With r²SCAN+U fit to orders, Monte Carlo, we obtain for Co3Fe6Ga3O16 [Pm] (transition: Curie) a Curie temperature from exchange parameters fitted to energies of magnetic configurations of 126 K.
With DFT-r2SCAN, we obtain for GaAlO3 [R3c] an incompressibility of 244 GPa.
With DFT-r2SCAN, we obtain for hexagonal Lu4PbRbTe4 [#194] a modulus of rigidity of 27 GPa and a Young's modulus E of 67 GPa.
With DFT-r2SCAN, we obtain for bismuthinite (Bi2S3) [Pnma] a negative of the reaction energy for O2 uptake of 3.81 eV per molecule and a first-step gravimetric O2 capacity of 28.0 %.